Task: estimate the transition-state theory on ωB97M-V//r2SCAN+rVV10 with a CCSD(T) cluster correction result for the reaction Si3H8(g) + H* → SiH3* + Si2H6(g) (exchange with a surface group; the molecule's Si atom gives one of its own H atoms to the leaving group, and takes the surface's) at a surface Si atom on H-passivated Si(001)-(2×1) with +3.0% biaxial in-plane strain (slab model with a 2.51 nm² lateral cell) (remark: not checked against measurements).
Answer: log rate (base 10, s⁻¹ per free site) with the gas at 1 Torr as the initial state, at 400 °C -10.0, log rate (base 10, s⁻¹ per free site) with the gas at 1 Torr as the initial state, at 600 °C -7.4, log rate (base 10, s⁻¹ per free site) with the gas at 1 Torr as the initial state, at 800 °C -5.7, log rate (base 10, s⁻¹ per free site) with the gas at 1 Torr as the initial state, at 1000 °C -4.6, log₁₀ of the first-order rate constant for reaction from the adsorbed state, in s⁻¹, at 400 °C -2.3 and log₁₀ of the first-order rate constant for reaction from the adsorbed state, in s⁻¹, at 600 °C 1.1

Task: estimate the transition-state theory on rev-vdW-DF2//r2SCAN+rVV10 result for the etch step (*NH)3SiF + H2O(g) → (*NH)2SiF(OH) + *NH2 (H2O breaking the Si-N back bond; NH in place of three of the site's O neighbours) on hydroxylated (101) surface of α-cristobalite SiO2 with 4.9 single silanol groups nm⁻² (periodic surface cell, 1.63 nm² in area) (remark: r2SCAN+rVV10 missed its lab check on barriers).
Answer: lg(r/s⁻¹) per free surface site at 25 °C, starting from the gas at a pressure of 1 Torr -11.2, lg(r/s⁻¹) per free surface site at 250 °C, starting from the gas at a pressure of 1 Torr -5.7, lg(r/s⁻¹) per free surface site at 600 °C, starting from the gas at a pressure of 1 Torr -2.7, log10 of the first-order rate constant in s⁻¹ for reaction of the adsorbed reactant at 25 °C -10.7, log10 of the first-order rate constant in s⁻¹ for reaction of the adsorbed reactant at 250 °C -1.0 and log10 of the first-order rate constant in s⁻¹ for reaction of the adsorbed reactant at 600 °C 4.2

Q: What does transition-state theory on r2SCAN+rVV10 give for the etch step (*Ge)3GeCl + HF(g) → (*Ge)2GeClF + *GeH (HF breaking the Ge-Ge back bond) on Ge(111), with one Cl on each top Ge atom (1.25 nm² cell) (remark: this method missed its lab check on barriers)?
A: The log10 of the rate of passage through the TS in s⁻¹ per free site from the gas-phase reactant at 1 Torr and 25 °C is -32.4, the log10 of the rate of passage through the TS in s⁻¹ per free site from the gas-phase reactant at 1 Torr and 250 °C is -17.4, the log10 of the rate of passage through the TS in s⁻¹ per free site from the gas-phase reactant at 1 Torr and 600 °C is -9.4, the base-10 logarithm of the first-order rate constant in s⁻¹ for reaction of the adsorbed reactant at 25 °C is -26.4 and the base-10 logarithm of the first-order rate constant in s⁻¹ for reaction of the adsorbed reactant at 250 °C is -10.5.

Task: estimate the transition-state theory on ωB97M-V//r2SCAN+rVV10 with a CCSD(T) cluster correction result for the etch step (*N)2Si(OH)2 + H2O(g) → (*N)Si(OH)3 + *NH (H2O breaking the Si-N back bond; once the site has reacted with 1 H2O; the site also has a dative bond to *NH2) on β-phase Si3N4(0001) with mixed surface termination, 6.0 NH2 plus 6.0 NH per nm² (periodic surface cell, 1.50 nm² in area) (remark: r2SCAN+rVV10 missed its lab check on barriers; a higher saddle may lie on the way; a lower path may exist).
Answer: lg(r/s⁻¹) per free surface site at 25 °C, starting from the gas at a pressure of 1 Torr -11.6, lg(r/s⁻¹) per free surface site at 250 °C, starting from the gas at a pressure of 1 Torr -5.9, lg(r/s⁻¹) per free surface site at 600 °C, starting from the gas at a pressure of 1 Torr -2.8, log10 of the first-order rate constant in s⁻¹ for reaction of the adsorbed reactant at 25 °C -9.5, log10 of the first-order rate constant in s⁻¹ for reaction of the adsorbed reactant at 250 °C -0.4 and log10 of the first-order rate constant in s⁻¹ for reaction of the adsorbed reactant at 600 °C 4.4

Q: What does transition-state theory on r2SCAN+rVV10 give for the reaction Si-H* + AlMe3 → Si-AlMe2* + CH4 (ligand exchange on a hydrogen-ended surface) on Si0.5Ge0.5(100)-(2×1), with one H on each dimer atom (1.22 nm² cell) (remark: not checked against measurements; one random arrangement of the alloy)?
A: The log rate (base 10, s⁻¹ per free site) with the gas at 1 Torr as the initial state, at 100 °C is -5.8, the log rate (base 10, s⁻¹ per free site) with the gas at 1 Torr as the initial state, at 200 °C is -4.5, the log rate (base 10, s⁻¹ per free site) with the gas at 1 Torr as the initial state, at 300 °C is -3.6, the log rate (base 10, s⁻¹ per free site) with the gas at 1 Torr as the initial state, at 400 °C is -3.0, the log₁₀ of the first-order rate constant for reaction from the adsorbed state, in s⁻¹, at 100 °C is 0.3 and the log₁₀ of the first-order rate constant for reaction from the adsorbed state, in s⁻¹, at 200 °C is 2.9.

Q: What does transition-state theory on RPBE//r2SCAN+rVV10 give for the reaction CH3Cl(g) → CH3* + Cl* (dissociative adsorption; CH3 goes to the C atom and Cl to the Si atom) at an atom of a step's edge and a top atom bonded to it (bare Si and bare C) on H-precovered 4H-SiC(000-1) surface with bilayer steps, bare only where the reaction needs open sites (slab model with a 2.62 nm² lateral cell) (remark: r2SCAN+rVV10 missed its lab check on barriers)?
A: The log rate (base 10, s⁻¹ per free site) with the gas at 1 Torr as the initial state, at 1100 °C is 0.2, the log rate (base 10, s⁻¹ per free site) with the gas at 1 Torr as the initial state, at 1350 °C is 0.8 and the log rate (base 10, s⁻¹ per free site) with the gas at 1 Torr as the initial state, at 1600 °C is 1.3.

Q: What does transition-state theory on HSE06-D3(BJ)//r2SCAN+rVV10 give for the reaction AsH3(g) + H* → AsH2* + H2(g) (exchange with a surface group; the molecule's H atom bonds to the surface group's H atom, and the rest of the molecule stays on the surface) at a surface P atom on InP(001)-(2×2), H-covered (a single H on every dimer, surface cell of 1.39 nm²) (remark: not checked against measurements)?
A: The log rate (base 10, s⁻¹ per free site) with the gas at 1 Torr as the initial state, at 400 °C is -6.1, the log rate (base 10, s⁻¹ per free site) with the gas at 1 Torr as the initial state, at 550 °C is -4.5, the log rate (base 10, s⁻¹ per free site) with the gas at 1 Torr as the initial state, at 700 °C is -3.4, the log₁₀ of the first-order rate constant for reaction from the adsorbed state, in s⁻¹, at 400 °C is -0.1, the log₁₀ of the first-order rate constant for reaction from the adsorbed state, in s⁻¹, at 550 °C is 2.0 and the log₁₀ of the first-order rate constant for reaction from the adsorbed state, in s⁻¹, at 700 °C is 3.4.

Q: What does transition-state theory on ωB97M-V//r2SCAN+rVV10 give for the ligand transfer F* + HCl → Cl* + HF, which hands Cl to a top Hf atom (originally bonded to 6 F) on amorphous HfF4 (periodic surface cell, 1.39 nm² in area) (remark: r2SCAN+rVV10 missed its lab check on barriers; one site of one small amorphous model; the products lie above the transition state)?
A: The lg(r/s⁻¹) per free surface site at 150 °C, starting from the gas at a pressure of 1 Torr is 3.3, the lg(r/s⁻¹) per free surface site at 250 °C, starting from the gas at a pressure of 1 Torr is 3.1, the lg(r/s⁻¹) per free surface site at 350 °C, starting from the gas at a pressure of 1 Torr is 3.0, the log10 of the first-order rate constant in s⁻¹ for reaction of the adsorbed reactant at 150 °C is 8.4, the log10 of the first-order rate constant in s⁻¹ for reaction of the adsorbed reactant at 250 °C is 9.2 and the log10 of the first-order rate constant in s⁻¹ for reaction of the adsorbed reactant at 350 °C is 9.8.